Computed values

Crystal  Space group  Theory  Remark  ΔE_mix vs. Fm-3m PbSe and Fm-3m SnSe [meV atom⁻¹]
SnPb3Se4  Pm-3m, cubic  PBE0  doubtful: it includes the strain energy of another functional's geometry  18.73